formula, symmetry, system, theory, work function φ [eV]
orthorhombic La5Sb4I, No. 71, (010) face, r2SCAN+rVV10, 3.06
orthorhombic thulium palladium silicide (TmPd2Si), No. 62, (201) face, r²SCAN, 4.01